First-principles data

compound  symmetry  system  method  remark  result  experiment
Ba2GeO4 (barium orthogermanate)  P21/m  neutral barium monovacancy (VBa) (6-fold site), 28-site supercell  HSE06  -  calculated widest gap near the Fermi level 5.130 eV; calculated gap between filled and empty levels 5.130 eV  -
O8 P1 V1 Y2  I-4m2  substitutional nitrogen on the phosphorus site (N_P), 1 out of 4  r2SCAN+D3(BJ)  -  calculated widest gap near the Fermi level 2.867 eV; calculated gap between filled and empty levels 2.867 eV  -
triclinic copper tungstate  -  substitutional bismuth on the tungsten site (BiW), 1 out of 4  N12  not the ground state; doubtful: the moment doesn't fit the electron count, so bands are partly filled on this k-mesh  calculated widest gap near the Fermi level 0.852 eV; calculated gap between filled and empty levels 0.000 eV  undoped CuWO4 (P-1): band gap 2.25 eV
Mg2Nb2O7  P-1  -  DD-RSH-CAM  -  calculated widest gap near the Fermi level 6.813 eV; calculated gap between filled and empty levels 6.813 eV  -
wurtz-stannite MgCu2SiS4  -  substitutional nickel on the silicon site (NiSi), 1 out of 4  B1WC  -  calculated widest gap near the Fermi level 1.671 eV; calculated gap between filled and empty levels 0.000 eV; net spin moment of the cell 2 μB; largest spin moment on one atom 1.326 μB  undoped MgCu2SiS4 (orthorhombic, Pmn21): band gap 3.2 eV
KTaO3 (potassium tantalate)  R-3  neutral potassium monovacancy (VK), 40-site supercell  N12  -  calculated widest gap near the Fermi level 4.544 eV; calculated gap between filled and empty levels 0.000 eV  undoped KTaO3 (perovskite, Pm-3m): band gap 3.5 eV (approximate)
BaNbO3  P63/mmc  Sb substituting for Nb, 1 in 8  HSE06  -  calculated widest gap near the Fermi level 1.047 eV; calculated gap between filled and empty levels 0.979 eV  -
O5 Sc2 Zn2  R3m  -  RS-DDH  -  calculated widest gap near the Fermi level 4.922 eV; calculated gap between filled and empty levels 4.922 eV  -